Within DD-PBE0 on HSE06 geometries, a nearest-neighbor In_Zn–V_Zn pair in ZnO (charge +1, spin 1, about Cs symmetry, nucleus: In with 4 O at 1.99 to 2.14 Å, part of the defect, 4.57 Å from the atom with the most spin) (remark: the isotropic part lacks core polarization) is found to have an isotropic ¹¹⁵In hyperfine coupling a of -5.90 MHz and an axial ¹¹⁵In hyperfine coupling b (A∥ = a + 2b) of 0.13 MHz.

The reaction Ru(chd)(CO)3 → Ru(chd)(CO)3* (between the inhibitors; Ru(chd)(CO)3 = tricarbonyl(1,3-cyclohexadiene)ruthenium) at a full inhibitor layer of butanal (bound by butanal → C4H7O* + ½ H2; 3.8 per nm²), less one molecule per cell, on bare Ru(0001) surface (1.57 nm² cell) was studied in optB88-vdW//r2SCAN+rVV10 (remark: not checked against measurements; the inhibitors move aside, over an unknown barrier), where its reaction energy (from the separated reactants to the adsorbed products) equals -2.58 eV.